Calculated properties

At the r2SCAN level, orthorhombic PaB2C [Cmmm] shows an energy of formation of -0.57 eV per atom. At the r2SCAN level, hexagonal Au5La [P6/mmm] shows an energy of formation of -0.49 eV per atom. According to r2SCAN, tetragonal Cd3Mg4Se2S5 [I-4m2] has an energy of formation of -1.27 eV per atom. At the r2SCAN level, cubic ZnPtHfMg [F-43m] shows an energy of formation of -0.68 eV per atom. At the r²SCAN+rVV10 level, CuInSe2 [C2/c] shows an energy of formation of -0.46 eV per atom. Experiment gives CuInSe2 (I-42d) a formation enthalpy of -200 kJ/mol. At the r²SCAN+U+rVV10 level, monoclinic V2TiLiF15 [P21] shows an energy of formation of -3.03 eV per atom. At the r2SCAN level, YbPtInGa [Cmc21] shows an energy of formation of -0.86 eV per atom. At the r²SCAN+U level, triclinic V7Nb7NiAsO32 [P1] shows an energy of formation of -2.62 eV per atom.